Calculated properties

NbW2Mo (F-43m), (110) surface, 9.0 Å film
functional: hybrid DFT (HSE06)
remark: doubtful
density of states within about 0.2 eV of the Fermi level: 0.524 states/eV per atom

tetragonal Sc2HfIr3 (P4/mmm)
functional: TM
density of states within about 0.2 eV of the Fermi level: 0.353 states/eV per atom

monoclinic Ag2GaAl6 (100) (C2/m), 16.9 Å thick film
functional: r2SCAN+SOC
density of states within about 0.2 eV of the Fermi level: 0.420 states/eV per atom

CaAuInGa (C2/m)
functional: r2SCAN+D4
density of states within about 0.2 eV of the Fermi level: 0.293 states/eV per atom